{"compound": "Ta2Mo3W", "space_group": "Cmmm", "method": "PET-OMat-S (machine-learned potential)", "heat of formation [eV atom⁻¹]": -0.15}
{"compound": "CdI2-type SiS2", "space_group": "P-3m1", "method": "PBEsol+D3(BJ)", "remark": "doubtful: it includes the strain energy of another functional's geometry", "E − E(I-42d) [meV per atom]": -72.11}
{"compound": "scandium aluminum antimonide ScAl4Sb5", "space_group": "I-4", "method": "DFT (PBEsol)", "Debye characteristic temperature from elastic data [K]": 212.8}
{"compound": "Ca4Zr3PbO12", "space_group": "Im-3m", "method": "BEEF-vdW", "orientationally averaged effective hole mass (harmonic average) [mₑ]": 1.377, "Voigt–Reuss–Hill shear modulus [GPa]": 73.55, "aggregate Young's modulus Y (VRH) [GPa]": 188.4, "elastic constant C11 [GPa]": 285.2, "elastic constant C12 [GPa]": 71.94}
{"compound": "copper gallium aluminum selenide Cu2GaAlSe4", "space_group": "I-42m", "method": "DFT (r2SCAN)", "softest optical mode frequency at q = 0 (negative if unstable) [cm-1]": 70.14}
{"compound": "Cd4AsPAt2", "space_group": "I-4", "method": "r2SCAN-L", "m_e* [mₑ]": 0.08}
{"compound": "Y4Hf3ZrPb4 intermetallic", "space_group": "C2/m", "system": "at the lattice parameters of Y4Hf3ZrSb4", "method": "optB88-vdW", "electronic DOS in a window of about ±0.4 eV centered on the Fermi energy [states/eV per atom]": 1.087}
{"compound": "SrMg2Cu2", "space_group": "Fmmm", "method": "DFT (r2SCAN)", "unit-cell parameter a [Å]": 6.146, "unit-cell edge length b [Å]": 6.162, "c-axis length [Å]": 11.66, "ρ_calc [g cm⁻³]": 3.962, "mean nearest-neighbor separation [Å]": 2.741, "mean bond length at the Sr site for 16-fold coordination [Å]": 3.474}